First-principles data

| Compound | Space group | Case | Functional | Result |
|---|---|---|---|---|
| Al₆C₃N₂ | R3̄m | conduction electrons | HSE06 + spin-orbit coupling | Seebeck coefficient at 900 K and a carrier concentration of 1e+18 cm⁻³ -185 μV/K; Seebeck coefficient at 900 K and a carrier concentration of 1e+19 cm⁻³ -211 μV/K; Seebeck coefficient at 900 K and a carrier concentration of 1e+20 cm⁻³ -225 μV/K; Seebeck coefficient at 900 K and a carrier concentration of 1e+21 cm⁻³ -62 μV/K |
| GaAgSeS | I2₁2₁2₁ | conduction electrons | HSE06 + spin-orbit coupling | Seebeck coefficient at 900 K and a carrier concentration of 1e+18 cm⁻³ -405 μV/K; Seebeck coefficient at 900 K and a carrier concentration of 1e+19 cm⁻³ -216 μV/K; Seebeck coefficient at 900 K and a carrier concentration of 1e+20 cm⁻³ -77 μV/K |
| CrGa₄ intermetallic | Im3̄m | holes | HSE06 + spin-orbit coupling | Seebeck coefficient at 900 K and a carrier concentration of 1e+18 cm⁻³ 23 μV/K; Seebeck coefficient at 900 K and a carrier concentration of 1e+19 cm⁻³ 25 μV/K; Seebeck coefficient at 900 K and a carrier concentration of 1e+20 cm⁻³ 41 μV/K; Seebeck coefficient at 900 K and a carrier concentration of 1e+21 cm⁻³ 86 μV/K |
| ordered ZnTe₀.₂Se₀.₈ | I4̄m2 | conduction electrons | r²SCAN + spin-orbit coupling | Seebeck coefficient at 900 K and a carrier concentration of 1e+18 cm⁻³ -376 μV/K; Seebeck coefficient at 900 K and a carrier concentration of 1e+19 cm⁻³ -191 μV/K; Seebeck coefficient at 900 K and a carrier concentration of 1e+20 cm⁻³ -68 μV/K |